When Si: silicon with 1 C, 1 N and 2 H added, and 1 Si removed, in charge state −1, structure aae5ee is calculated with PBEsol, the E − E_initial is -1.08 eV.
We ran DFT-r2SCAN on HfO2: the (−111) surface of monoclinic HfO2 with 2 Cl, 2 F and 2 H added, structure a672a1 and found that its E − E_initial is -3.08 eV.